bare Cu(111), reaction RuO4 → RuO3* + O* at a full inhibitor layer of butylamine (bound by BuNH2 → C4H10N* + ½ H2; 6.1 per nm²), less one molecule per cell,, 1.48 nm² cell, gas at 10 Pa by transition-state theory on optB88-vdW//r²SCAN+rVV10 (remark: not checked against measurements; from a constrained structure, not a true saddle; the product can fall back, so it assumes a further step that takes 1 s; with estimated vibrations) -> log10 of the net turnover frequency in s⁻¹ at 150 °C, neglecting competing reactions -8.9, log10 of the net turnover frequency in s⁻¹ at 250 °C, neglecting competing reactions -7.0, log10 of the net turnover frequency in s⁻¹ at 350 °C, neglecting competing reactions -5.8
ferroelectric lithium tantalate, aluminum-on-lithium substitution (AlLi) by r²SCAN -> shortest Al–O bond length, q = +2 1.90 Å, displacement of Al from the lattice site in charge state +2 0.20 Å
gas-phase reaction ZnCl(NEtMe) → ZnHCl + MeN=CHMe by transition-state theory on ωB97M-V//PBE0-D3(BJ) (remark: not checked against measurements) -> log10 of the high-pressure-limit unimolecular rate constant k∞ in s⁻¹ at 200 °C -6.3, log10 of the high-pressure-limit unimolecular rate constant k∞ in s⁻¹ at 300 °C -2.8, log10 of the high-pressure-limit unimolecular rate constant k∞ in s⁻¹ at 400 °C -0.3
lone ruthenium atom on a free-standing one-layer 1H-MoTe₂ membrane with one vacant Te column (two Te atoms missing) by HSE06+rVV10 on r²SCAN+rVV10 geometries (remark: not checked against measurements; assumes that the spin changes freely; leaving the opening costs more) -> barrier to cross the sheet from its landing position 0.38 eV
the aqueous equilibrium [Mn(H2O)6]³⁺ + Cl⁻ ⇌ [MnCl(H2O)5]²⁺ + H2O by r²SCAN-D4/SMD//B3LYP-D4 with 12 explicit outer waters (remark: the same calculation in ωB97M-V/SMD missed its lab check; the method's mean absolute error on like measurements is 1.9 log units) -> log K for binding at 25 °C 0.6
a-InGaO (In:Ga = 2:1), In atom (bonded to 6 O at 2.07 to 2.25 Å), defect-free quenched configuration #2 by r²SCAN with semicore states (remark: such values missed their lab check, which had only other elements; a learned potential made the glass) -> ¹¹⁵In nuclear quadrupole coupling constant (C_Q) -264 MHz
the gas-phase ion-pair formation e⁻ + SiCl2(NH3) → SiCl(NH3)⁺ + Cl⁻ + e⁻ by ωB97M-V//ωB97X-D3(BJ) (remark: not checked against measurements) -> Eth (thermochemical, 0 K) 6.98 eV
CoSi₂ (cobalt disilicide) in Fm3̄m, no. 225 by RPBE on rescaled r²SCAN geometries (remark: not checked against measurements) -> area-normalised bulk conductance in the ballistic limit ([001] direction, 300 K) 0.787 ×10¹⁵ S/m²
wurtzite zinc(II) oxide, diffusion of interstitial hafnium, path: the lowest for long-range travel within one plane, charge +4 by HSE06 (remark: not checked against measurements) -> activation energy for migration 2.05 eV, migration volume (positive if pressure raises the barrier) 1.1 Å³, strain derivative of the migration barrier for biaxial strain in the (001) plane (tensile positive) 77 meV/%, min. dE_m/dε over orientations (uniaxial stress ∥ [100], tensile ε > 0) -2 meV/%, largest (most positive) strain coefficient of the migration energy among orientations, under uniaxial tension along [100] 36 meV/%
Σ51 (551)[1-10] symmetric tilt grain boundary in rock-salt TiC by r²SCAN (remark: not checked against measurements) -> work of separation 5.48 J m-2
amorphous InGaZnO₄, O atom (bonded to 1 In, 1 Ga and 1 Zn at 1.79 to 2.16 Å), defect-free quenched configuration #5 by HSE06 on r²SCAN geometries (remark: such values missed their lab check; a learned potential made the glass) -> nuclear quadrupole coupling constant C_Q of ¹⁷O 5.18 MHz
a-SiO₂ (4.1 OH/nm²), reaction O-H* + butanal → O-(butanal·H)*, 1.45 nm² of surface per supercell by optB88-vdW//r²SCAN+rVV10 (remark: r2SCAN+rVV10 missed its lab check on barriers; one patch of a glass that a learned potential made; the slab has a lower form) -> activation energy Ea referenced to the adsorbed state 1.25 eV, TS energy relative to separated reactants -0.12 eV